r²SCAN ΔSCF predicts that an O atom (of a hydroxyl; neighbours Ga at 1.92 Å (which has 4 O), Ga at 1.92 Å (4 O); H at 0.983 Å; 0.98 Å from the defect) at interstitial H (charge -1; as a hydroxyl; nearest metals Ga at 2.3 Å, Ga at 2.4 Å, Ga at 3.0 Å, Ga at 3.0 Å and Ga at 3.1 Å) in low-density a-InGaZnO4 (ρ = 5.53 g/cm³) (remark: a learned potential made the glass; metals trap two of the electrons, and in HSE06 such forms are almost never as stable as charge +1; includes a lasting rearrangement of the glass; without the cell's charged background, about 0.2 eV higher per unit of positive charge) has a ΔBE(O 1s) relative to the O mean in the defect-free film of 1.92 eV.